Ru(tmm)(CO)3 adsorbed on Ru(10-11), tmm: trimethylenemethane | detailed balance with unit sticking on RPBE//rev-vdW-DF2 (remark: the same calculation in rev-vdW-DF2 missed its lab check on binding energies) | log10(kd/s⁻¹) for desorption at 200 °C: 0.5 | log10(kd/s⁻¹) for desorption at 300 °C: 3.8 | log10(kd/s⁻¹) for desorption at 400 °C: 6.1